DFT results

Crystal & Case & Functional & Remark & In 3d BE shift vs. mean In BE of the defect-free film [eV] \\
\hline
amorphous In-Ga oxide (In:Ga = 3:1) & In atom (neighbours O at 2.03, 2.04, 2.05 and 2.10 Å; nearest metal Ga at 3.14 Å; 2.17 Å from the defect) at an O vacancy (charge +2; the missing O was bonded to 3 In; nearest metals In at 2.2 Å, In at 2.3 Å, In at 2.4 Å, Ga at 3.6 Å and Ga at 3.8 Å) & r2SCAN ΔSCF & not checked against measurements; a learned potential made the glass; includes a lasting rearrangement of the glass; without the cell's charged background, about 0.2 eV higher per unit of positive charge & 0.54 \\